First-principles data

At the HSE06 ΔSCF on r²SCAN+rVV10 geometries level, a surface Hf atom (bonded to 6 O, and to Cl of the adsorbate; 1.1 Å below the adsorbate-free surface's top heavy atom; one of 2 alike) beside intact adsorbed SiCl4 on HfO2(001) (monoclinic, clean surface) (areal coverage of 0.95 per square nanometer) (remark: its lab check passed, but had no case like this; the surface is metastable, as it has a lower form; its calibration, in a metal, may not carry over; at best metastable, as a reacted form is lower; less sure for a transition metal in a compound) shows an EB(Hf 4f7/2) (adsorbate-free surface E_vac = 0, calibrated to one experimental line) of 22.31 eV.